First-principles data

(0001) surface of wurtzite CoO bearing 5.7 bridging OH groups per square nanometre, representing cobalt native oxide, (dimethylamino)trimethylsilane adsorbed, A = 1.40 nm², P = 10 Pa
functional: transition-state theory on r²SCAN+rVV10
remark: not checked against measurements
log10 of the equilibrium fractional coverage by the intact molecule, ignoring reactions (250 °C): -6.5

clean Cu(111), tricarbonyl(2,3-dimethylbutadiene)ruthenium adsorbed on a full inhibitor layer of acetic acid (bound by AcOH → C2H3O2* + ½ H2; 6.7 per nm²), less one molecule per cell,, A = 1.48 nm², P = 10 Pa
functional: transition-state theory on rev-vdW-DF2//r²SCAN+rVV10
remark: not checked against measurements; the inhibitors move aside, over an unknown barrier; with estimated vibrations
log10 of the equilibrium fractional coverage by the intact molecule, ignoring reactions (250 °C): -10.6

clean Mo(110), MoCl5 adsorbed on a full inhibitor layer of pyridine (bound by pyridine → C5H4N* + ½ H2; 4.6 per nm²), less one molecule per cell,, A = 1.54 nm², P = 10 Pa
functional: transition-state theory on optB88-vdW//r²SCAN+rVV10
remark: not checked against measurements; the adsorbed precursor is ionized, so this holds only at about one per cell; with estimated vibrations
log10 of the equilibrium fractional coverage by the intact molecule, ignoring reactions (400 °C): 0.0

a-SiO2 with an OH site density of 4.1 sites/nm², (cyclopentadienyl)tris(dimethylamido)hafnium adsorbed on a full inhibitor layer of trimethoxy(phenyl)silane (bound by SiPh(OMe)3 + H* → SiC8H11O2* + CH4O; 2.1 per nm²), A = 1.45 nm², P = 10 Pa
functional: transition-state theory on optB88-vdW//r²SCAN+rVV10
remark: not checked against measurements; one patch of a glass that a learned potential made; the slab has a lower form; with estimated vibrations
log10 of the equilibrium fractional coverage by the intact molecule, ignoring reactions (250 °C): -6.4

a-Ta2O5 with an OH site density of 4.7 sites/nm², HfCl4 adsorbed on a full inhibitor layer of butylphosphonic acid (bound by BuPO3H2 + OH* → PC4H10O3* + H2O; 4.7 per nm²), A = 1.27 nm², P = 10 Pa
functional: transition-state theory on r²SCAN+rVV10
remark: not checked against measurements; one patch of a glass that a learned potential made; the slab has a lower form; with estimated vibrations
log10 of the equilibrium fractional coverage by the intact molecule, ignoring reactions (250 °C): -8.6

amorphous TiO2 with 4.1 OH per nm², HfCl4 adsorbed on a full inhibitor layer of 3-hexyne (bound by hexyne + H* → C6H11*; 2.7 per nm²), 1.46 nm² cell, gas at 10 Pa
functional: transition-state theory on optB88-vdW//r²SCAN+rVV10
remark: not checked against measurements; one patch of a glass that a learned potential made; with estimated vibrations
log10 of the equilibrium fractional coverage by the intact molecule, ignoring reactions (250 °C): 0.0

bare W(110), TaCl5 adsorbed on a full inhibitor layer of (dimethylamino)trimethylsilane (bound by SiMe3(NMe2) → SiC5H14N* + ½ H2; 2.0 per nm²), less one molecule per cell,, 1.48 nm² cell, gas at 10 Pa
functional: transition-state theory on r²SCAN+rVV10
remark: not checked against measurements; with estimated vibrations
log10 of the equilibrium fractional coverage by the intact molecule, ignoring reactions (400 °C): 0.0

TiN (100), bare, WCl5 adsorbed on a full inhibitor layer of bis(dimethylamino)dimethylsilane (bound by SiMe2(NMe2)2 → SiC4H12N* + C2H6N*; 1.1 per nm²), A = 1.78 nm², P = 10 Pa
functional: transition-state theory on rev-vdW-DF2//r²SCAN+rVV10
remark: not checked against measurements; its electronic state is in doubt; with estimated vibrations
log10 of the equilibrium fractional coverage by the intact molecule, ignoring reactions (400 °C): 0.0

clean Ru(0001), (2,4-dimethylpentadienyl)(ethylcyclopentadienyl)ruthenium adsorbed on a full inhibitor layer of bis(dimethylamino)dimethylsilane (bound by SiMe2(NMe2)2 → SiC6H17N2* + ½ H2; 1.9 per nm²), less one molecule per cell,, A = 1.57 nm², P = 10 Pa
functional: transition-state theory on rev-vdW-DF2//r²SCAN+rVV10
remark: not checked against measurements; with estimated vibrations
log10 of the equilibrium fractional coverage by the intact molecule, ignoring reactions (250 °C): -5.4

amorphous Si3N4 film surface with NH2 and NH site densities of 4.3 and 4.3 nm⁻², respectively, HfCl4 adsorbed on a full inhibitor layer of hexafluoroacetylacetone (enol) (bound by Hhfac + NH2* → C5HO2F6* + NH3; 1.7 per nm²), A = 1.16 nm², P = 10 Pa
functional: transition-state theory on rev-vdW-DF2//r²SCAN+rVV10
remark: not checked against measurements; one patch of a glass that a learned potential made; the slab has a lower form; with estimated vibrations
log10 of the equilibrium fractional coverage by the intact molecule, ignoring reactions (250 °C): -9.4

a-Al2O3 with an OH site density of 7.2 sites/nm², Mo(CO)6 adsorbed on a full inhibitor layer of trichloro(propyl)silane (bound by Si(nPr)Cl3 + H* → SiC3H7Cl2* + HCl; 2.7 per nm²), less one molecule per cell,, A = 1.11 nm², P = 10 Pa
functional: transition-state theory on rev-vdW-DF2//r²SCAN+rVV10
remark: not checked against measurements; one patch of a glass that a learned potential made; the slab has a lower form; with estimated vibrations
log10 of the equilibrium fractional coverage by the intact molecule, ignoring reactions (250 °C): -6.9

amorphous MoO3 with 4.1 × 10¹⁴ OH/cm² (model of Mo native oxide), tricarbonyl(trimethylenemethane)ruthenium adsorbed, A = 1.46 nm², P = 10 Pa
functional: transition-state theory on rev-vdW-DF2//r²SCAN+rVV10
remark: not checked against measurements; one patch of a glass that a learned potential made
log10 of the equilibrium fractional coverage by the intact molecule, ignoring reactions (250 °C): -7.9

hydroxylated m-ZrO2(-111) with 4.5 bridging OH/nm², tetrakis(dimethylamido)zirconium adsorbed on a full inhibitor layer of (dimethylamino)trimethylsilane (bound by SiMe3(NMe2) + H* → SiC3H9* + C2H7N; 3.0 per nm²), less one molecule per cell,, A = 1.33 nm², P = 10 Pa
functional: transition-state theory on optB88-vdW//r²SCAN+rVV10
remark: not checked against measurements; with estimated vibrations
log10 of the equilibrium fractional coverage by the intact molecule, ignoring reactions (250 °C): -8.1

a-HfO2 with an OH site density of 6.7 sites/nm², HfI4 adsorbed on a full inhibitor layer of ethanol (bound by EtOH + OH* → C2H5O* + H2O; 5.9 per nm²), less one molecule per cell,, A = 1.19 nm², P = 10 Pa
functional: transition-state theory on optB88-vdW//r²SCAN+rVV10
remark: not checked against measurements; one patch of a glass that a learned potential made; with estimated vibrations
log10 of the equilibrium fractional coverage by the intact molecule, ignoring reactions (250 °C): -5.4

Cu2O(100) with 5.6 bridging OH per nm² (a model of copper's native oxide), tricarbonyl(trimethylenemethane)ruthenium adsorbed on a full inhibitor layer of ethanol (bound by EtOH + OH* → C2H5O* + H2O; 5.6 per nm²), less one molecule per cell,, 1.43 nm² cell, gas at 10 Pa
functional: transition-state theory on rev-vdW-DF2//r²SCAN+rVV10
remark: not checked against measurements; with estimated vibrations
log10 of the equilibrium fractional coverage by the intact molecule, ignoring reactions (250 °C): -9.2

bare Co(0001), bis(ethylcyclopentadienyl)ruthenium adsorbed on a full inhibitor layer of ethanol (bound by EtOH → C2H5O* + ½ H2; 5.4 per nm²), 1.47 nm² cell, gas at 10 Pa
functional: transition-state theory on optB88-vdW//r²SCAN+rVV10
remark: not checked against measurements; with estimated vibrations
log10 of the equilibrium fractional coverage by the intact molecule, ignoring reactions (250 °C): -7.6

AlN(0001) with θ(NH2) = 0.75 and θ(NH3) = 0.25 per top-layer Al atom, butylphosphonic acid adsorbed, A = 1.00 nm², P = 10 Pa
functional: transition-state theory on ωB97M-V//r²SCAN+rVV10
remark: not checked against measurements; the polar slab has an unscreened field
log10 of the equilibrium fractional coverage by the intact molecule, ignoring reactions (250 °C): -6.6